Simulation summary

We ran ωB97M-V without VV10//ωB97X-D3(BJ) on gaseous Al(EtCp)Me (name: (ethylcyclopentadienyl)(methyl)aluminium) and found that its permanent electric dipole moment is 1.23 D.
When gaseous SiFBrI2 (name: bromofluorodiiodosilane) is calculated with ωB97M-V without VV10//ωB97X-D3(BJ), the permanent electric dipole moment is 0.90 D.
We ran scalar-relativistic r2SCAN on a free pair of neutral xenon and bismuth atoms (lowest-lying state found, taken as positive with the positive pole at Bi) and found that its dipole moment function μ(R) at R = 4 Å is -0.27 D.
We ran scalar-relativistic r2SCAN on a free pair of neutral niobium and lutetium atoms (lowest-lying state found, taken as positive with the positive pole at Lu) and found that its dipole moment function μ(R) at R = 0.8 Å is -1.10 D, its dipole moment function μ(R) at R = 0.9 Å is 0.12 D, its dipole moment function μ(R) at R = 1 Å is -0.27 D, its dipole moment function μ(R) at R = 1.1 Å is -0.40 D, its dipole moment function μ(R) at R = 1.2 Å is -0.32 D and its dipole moment function μ(R) at R = 1.3 Å is -0.25 D.
When a free pair of neutral krypton and gold atoms (lowest-lying state found, taken as positive with the positive pole at Au) is calculated with scalar-relativistic r2SCAN, the dipole moment function μ(R) at R = 1.4 Å is -2.12 D, the dipole moment function μ(R) at R = 1.5 Å is -2.29 D, the dipole moment function μ(R) at R = 1.6 Å is -2.47 D, the dipole moment function μ(R) at R = 1.8 Å is -2.74 D, the dipole moment function μ(R) at R = 2 Å is -2.81 D and the dipole moment function μ(R) at R = 2.2 Å is -2.68 D.
We ran ωB97M-V without VV10//ωB97X-D3(BJ) on gaseous Pt(PF3)4 (name: tetrakis(trifluorophosphine)platinum) and found that its permanent electric dipole moment is 0.01 D.
When a free pair of neutral niobium and technetium atoms (lowest-lying state found, taken as positive with the positive pole at Tc) is calculated with scalar-relativistic r2SCAN, the dipole moment function μ(R) at R = 0.7 Å is -2.04 D, the dipole moment function μ(R) at R = 0.8 Å is -0.55 D, the dipole moment function μ(R) at R = 0.9 Å is -1.10 D, the dipole moment function μ(R) at R = 1 Å is -1.25 D, the dipole moment function μ(R) at R = 1.1 Å is -1.04 D and the dipole moment function μ(R) at R = 1.2 Å is -0.81 D.
We ran PBE0-D3(BJ) on gaseous [BMe2(NMe2)]2 and found that its total dipole moment is 0.75 D, its HOMO energy, E_HOMO is -7.19 eV, its calculated E_LUMO − E_HOMO is 6.92 eV, its E_ZPVE is 865.5 kJ mol⁻¹, its absolute entropy at 298 K (standard state) is 477 J/(mol K) and its harmonic wavenumber of the most intense infrared absorption is 1035 cm-1.